With r²SCAN+rVV10, we obtain for C4H6N7NaO2 [P2_1/c] a bulk modulus of 23 GPa.

With r²SCAN+rVV10, we obtain for Ba2BiMgS5 [Cmc2_1] a bulk modulus of 44 GPa.

With r²SCAN+rVV10, we obtain for ordered SrSe0.75S0.25 [P2/c] a bulk modulus of 48 GPa.

With r²SCAN, we obtain for Sr3Rh2O6 [R-3c] a bulk modulus of 126 GPa.

With r²SCAN, we obtain for D03 YMg3 [Fm-3m] a bulk modulus of 43 GPa.

With r²SCAN+rVV10, we obtain for Cr2TaSe6 [C2/m] a bulk modulus of 37 GPa.

Calculations on Pt7Ag5 [Pmm2] with r²SCAN yield a bulk modulus of 185 GPa.

Calculations on C22H16Cd2N6O8 [P-1] with r²SCAN+rVV10 yield a bulk modulus of 22 GPa.